| Crystal | Space group | Case | Functional | Remark | Result | measured |
|---|---|---|---|---|---|---|
| In2Al4AsSb5 | P3m1 | - | Hartree-Fock | - | volume 31 Å³/atom | - |
| KCaCO3F | P-6m2 | - | RPA@r²SCAN | - | formation energy -2.6 eV/atom | - |
| Be2PN3 | Cmc21, No. 36 | uniaxially strained by -0.75% along [001] | rMS-RPBEl | - | volume 8 Å³/atom | - |
| ordered In0.25Ga0.25Al0.5N | I-42m, No. 121 | (001) in-plane biaxial strain of -1.2% | r2SCAN | - | energy relative to the unstrained cell 2.796 meV/atom; mean in-plane stress, positive in tension -3.075 GPa | - |
| ordered Cs3TeSe0.5S0.5 | P3, No. 143 | - | r2SCAN | without LO-TO splitting | highest zone-center phonon 367 cm-1 | - |
| La4P3Se | I4/mmm, No. 139 | - | PBEsol | - | bulk modulus 80 GPa | - |
| rhombohedral BaTiO3 | - | +2.4% biaxial strain in (0001), no Poisson relaxation | HSE06 | - | theoretical band gap 4.1 eV | unstrained BaTiO3 (perovskite, P4mm): band gap 3.3 eV (approximate) |
| Cu2AlBSe4 | I-4, No. 82 | - | SevenNet-l3i5+D3(BJ) (machine-learned potential) | - | shear modulus (Hill average) 25.22 GPa; Young's modulus (Hill average) 67.81 GPa; elastic constant C11 94.21 GPa; elastic constant C12 62.24 GPa; elastic constant C13 61.42 GPa; elastic constant C33 96.17 GPa | - |
| ordered ZnSi0.75Ge0.25N2 | P1, No. 1 | - | PBEsol | - | formation energy -0.7 eV/atom | - |
| InAl3Sb3As | P3m1 | - | LDA | - | volume 28 Å³/atom | - |
| HfPdGe2 | P4/mmm | - | SCAN | - | density of states within about 0.2 eV of the Fermi level 0.498 states/eV per atom; mean Fermi velocity 6.106 10⁵ m/s | - |
| Fe3Mo3Ge2 | R32 | - | PET-OMat-S (machine-learned potential) | - | formation energy 0.0 eV/atom | - |
| terbium ruthenium boride (TbRu2B2) | I4/mmm, No. 139 | uniaxially strained by -1.5% along [110] | HSE06 | - | density of states within about 0.2 eV of the Fermi level 0.258 states/eV per atom; spin polarisation near the Fermi level 9.06 %; largest spin moment on one atom 6.055 μB; energy relative to the unstrained cell 3.942 meV/atom; uniaxial stress, positive in tension -5.529 GPa | - |
| intermetallic BaSr2Zn | P4/mmm, No. 123 | - | r2SCAN | - | resistivity times mean free path, ρλ (in the basal plane) 24.24 10⁻¹⁶ Ω m²; resistivity times mean free path, ρλ (along c) 20.36 10⁻¹⁶ Ω m² | - |
| ScInN2 | P3m1 | -4.5% uniaxial strain along [1-100] | PBEsol on HSE06 bands with spin–orbit coupling | - | electron mobility at 300 K (mean over directions) 730.2 cm²/(V s); electron mobility at 300 K (along the stress) 874.1 cm²/(V s); electron mobility at 300 K (across the stress, on average) 658.3 cm²/(V s); hole mobility at 300 K (mean over directions) 40.22 cm²/(V s); hole mobility at 300 K (along the stress) 84.88 cm²/(V s); hole mobility at 300 K (across the stress, on average) 17.90 cm²/(V s) | - |
| intermetallic Mg2Y2LuIn | P-3m1, No. 164 | (0001) in-plane biaxial strain of -1.5% | BLYP | - | density of states within about 0.2 eV of the Fermi level 0.853 states/eV per atom; energy relative to the unstrained cell 4.652 meV/atom; mean in-plane stress, positive in tension -1.857 GPa | - |